## Ba5Mg (space group C2/m)
AM05 results
remark: doubtful: it includes the strain energy of another functional's geometry
ΔH_f: 0.02 eV/atom